{"formula": "rhombohedral zinc germanium nitride (ZnGeN2)", "sg": "#160", "case": "(11-20) slab, film 6.4 angstroms in thickness", "xc": "vdW-DF2", "remark": "doubtful: it includes the strain energy of another functional's geometry", "surface energy [J/m^2]": 1.18}